Calculated properties

HSE06 gives TaI2ClF6 (space group Cc, monoclinic) a theoretical minimum direct energy gap of 2.39 eV.